Computed values

Calculations on an N vacancy with added S near the interface of SiO2 on Si3N4 (1.1 Å into the amorphous SiO2 from interface 1) with DFT-HSE06 (remark: one site in one model; this method missed its lab check) yield an isotropic Si-29 hyperfine coupling of the atom with the most spin (charge state 0) of -964.6 MHz.

Calculations on H_i near the SiO2/4H-SiC(1-100) interface (2.9 Å into the 4H-SiC from interface 1, bonded to 1 C + 1 Si at charge +1, bonded to 3 Si at charge -1) with DFT-HSE06 (remark: one site in one model; this method missed its lab check) yield an isotropic Si-29 hyperfine coupling of the atom with the most spin (charge state 0) of -367.7 MHz.

Calculations on a Si vacancy near the Si4O5N2/Si(001) interface (1.8 Å into the Si from interface 2, at a site bonded to 4 Si) with DFT-HSE06 (remark: one site in one model; this method missed its lab check) yield an isotropic Si-29 hyperfine coupling of the atom with the most spin (charge state +1) of -165.7 MHz.

With DFT-HSE06, we obtain for a Si dangling bond (backed by three Si, a centre of the Pb family) near the interface of SiO2 on Si(001) under 1.5% biaxial compression (0.9 Å into the Si from interface 1) (remark: one site in one model; this method missed its lab check) an isotropic Si-29 hyperfine coupling of the atom with the most spin (charge state 0) of -293.4 MHz.

Calculations on a threefold-coordinated Si atom (Si_3≡Si•) near the interface of Al-doped HfO2/SiO2 on Si(001) (at a depth of 0.7 Å in Si, measured from interface 4 between its lower (001) face and SiO2) with DFT-HSE06 (remark: one site in one model; this method missed its lab check) yield an isotropic Si-29 hyperfine coupling of the atom with the most spin (charge state 0) of -286.7 MHz.

With DFT-HSE06, we obtain for near-interfacial V_O in an amorphous SiO2/InGaZnO4 bilayer, both layers amorphous (distance to interface 2 = 1.5 Å, in a-SiO2, Si coordination number 2) (remark: one site in one model; this method missed its lab check) an isotropic Si-29 hyperfine coupling of the atom with the most spin (charge state +1) of -988.6 MHz.

Calculations on an N vacancy near the Si3N4/polar-Al0.25Ga0.75N interfaces (1.2 Å into the amorphous Si3N4 from interface 1, the metal face, (0001), of Al0.25Ga0.75N against Si3N4, at a site bonded to 1 Ga + 2 Si) with DFT-HSE06 (remark: one site in one model; this method missed its lab check) yield an isotropic Si-29 hyperfine coupling of the atom with the most spin (charge state 0) of -585.8 MHz.

Calculations on interstitial H near the interface of HfO2 on Si(001) (0.6 Å into the Si from interface 1, the upper (001) face of Si against HfO2, bonded to 1 O at charge +1, bonded to 1 Hf + 1 Si at charge -1) with DFT-HSE06 (remark: one site in one model; this method missed its lab check) yield an isotropic Si-29 hyperfine coupling of the atom with the most spin (charge state 0) of -193.4 MHz.

With DFT-HSE06, we obtain for an O vacancy with added F near the interface of SiO2 on Si0.75Ge0.25(001) strained to Si (within non-crystalline SiO2, 1.8 Å from interface no. 1) (remark: one site in one model; this method missed its lab check) an isotropic Si-29 hyperfine coupling of the atom with the most spin (charge state 0) of -413.5 MHz.

Calculations on the Si3≡Si• center with its central Si replaced by N near the interface between Al2O3 and Si(001) (top interface Al2O3/Si(001), no. 1, 0.9 Å on the Si side) with DFT-HSE06 (remark: one site in one model; this method missed its lab check) yield an isotropic Si-29 hyperfine coupling of the atom with the most spin (charge state -1) of -267.0 MHz.

Calculations on interstitial H near the interface of HfO2/SiO2 on Si0.75Ge0.25(001) strained to Si (0.4 Å into the Si0.75Ge0.25 from interface 4, the lower (001) face of Si0.75Ge0.25 against SiO2, bonded to 2 Si at charge +1, bonded to 1 Si at charge -1) with DFT-HSE06 (remark: one site in one model; this method missed its lab check) yield an isotropic Si-29 hyperfine coupling of the atom with the most spin (charge state 0) of -188.9 MHz.

With DFT-HSE06, we obtain for a Ga dangling bond (backed by three N) with Si in place of the Ga near the interface of SiO2 on the polar faces of GaN (at a depth of 0.6 Å in GaN, measured from interface 1 between its Ga face (0001) and SiO2) (remark: one site in one model; this method missed its lab check) an isotropic Si-29 hyperfine coupling of the atom with the most spin (charge state +1) of -796.8 MHz.

Calculations on a Si vacancy near the pseudomorphic Si0.75Ge0.25/Si(001) interface (7.6 Å into Si0.75Ge0.25 from interface 1, local environment 1 Ge + 3 Si) with DFT-HSE06 (remark: one site in one model; this method missed its lab check) yield an isotropic Si-29 hyperfine coupling of the atom with the most spin (charge state -1) of -382.9 MHz.

With DFT-HSE06, we obtain for a complex of added H and an N dangling bond (two Si nearest neighbors) in the vicinity of the Si2N2O/Si(001) interface (within non-crystalline Si2N2O, 0.4 Å from interface no. 1) (remark: one site in one model; this method missed its lab check) an isotropic Si-29 hyperfine coupling of the atom with the most spin (charge state +1) of -56.2 MHz.

Calculations on an O vacancy near the interface of amorphous SiO2 on monolayer MoS2 (2.7 Å into the amorphous SiO2 from interface 1, at a site bonded to 2 Si) with HSE06+D3(BJ) (remark: one site in one model; this method missed its lab check) yield an isotropic Si-29 hyperfine coupling of the atom with the most spin (charge state +1) of -1283.8 MHz.

Calculations on an O vacancy near the interface of SiO2 on Si0.5Ge0.5(001) strained to Si (2.7 Å into the amorphous SiO2 from interface 1, at a site bonded to 2 Si) with DFT-HSE06 (remark: one site in one model; this method missed its lab check) yield an isotropic Si-29 hyperfine coupling of the atom with the most spin (charge state +1) of -1099.2 MHz.

Calculations on an O vacancy near the interface of monoclinic-phase HfO2(001) on an amorphous SiO2 layer (interface 2, depth 0.6 Å into a-SiO2, CN(Hf) = 1, CN(Si) = 1) with DFT-HSE06 (remark: one site in one model; this method missed its lab check) yield an isotropic Si-29 hyperfine coupling of the atom with the most spin (charge state +1) of -935.5 MHz.

With DFT-HSE06, we obtain for an O vacancy near the interface of amorphous Al2O3 on amorphous SiO2 (0.6 Å into the amorphous Al2O3 from interface 1, at a site bonded to 1 Al + 1 Si) (remark: one site in one model; this method missed its lab check) an isotropic Si-29 hyperfine coupling of the atom with the most spin (charge state +1) of -904.5 MHz.